crystal; system; theory; remark; separation of the closest atomic planes of layers 1 and 2 (numbered bottom to top) [angstrom]; separation of the closest atomic planes of layers 2 and 3 (numbered bottom to top) [angstrom]; separation of the closest atomic planes of layers 3 and 4 (numbered bottom to top) [angstrom]; separation of the closest atomic planes of layers 4 and 5 (numbered bottom to top) [angstrom]; separation of the closest atomic planes of layers 5 and 6 (numbered bottom to top) [angstrom]
6-layer WSe2 with AbA BcB CaC AbA CaC AbA stacking; stacking listed bottom to top, anions in uppercase; LDA; not checked against measurements; 3.076; 3.086; 3.088; 3.087; 3.079